Computed values

pyridine adsorbed on bare diamond(100), with symmetric dimers (2×1) (coverage 0.99 per nm², intact) was studied in r2SCAN+rVV10, where its surface deformation energy equals 2.33 eV, its E_def(adsorbate) equals 6.35 eV, its adsorbate-surface interaction energy relative to the deformed fragments equals -14.53 eV and its non-local van der Waals contribution to the adsorption energy equals -0.58 eV. Within r2SCAN+rVV10, GaMe3 adsorbed on Si(111), with one F on each top Si atom (coverage 0.87 per nm², intact) (remark: an idealized termination) is found to have a surface deformation energy of 0.00 eV, an E_def(adsorbate) of 0.00 eV, an adsorbate-surface interaction energy relative to the deformed fragments of -0.34 eV and a non-local van der Waals contribution to the adsorption energy of -0.23 eV. Within r2SCAN+rVV10, 1,1,1,5,5,5-hexafluoro-4-hydroxypent-3-en-2-one on clean MgO(100) (0.71 intact molecules per nm²) (remark: at best metastable, as a reacted form is lower in r2SCAN+rVV10; a bond of the surface opens) is found to have a surface deformation energy of 1.21 eV, an E_def(adsorbate) of 2.02 eV, an adsorbate-surface interaction energy relative to the deformed fragments of -4.64 eV and a non-local van der Waals contribution to the adsorption energy of -0.54 eV. Within r2SCAN+rVV10, Zr(NMe2)4 adsorbed on bare hexagonal La2O3(0001) (coverage 0.83 per nm², intact) is found to have a surface deformation energy of 0.34 eV, an E_def(adsorbate) of 1.05 eV, an adsorbate-surface interaction energy relative to the deformed fragments of -4.07 eV and a non-local van der Waals contribution to the adsorption energy of -1.01 eV.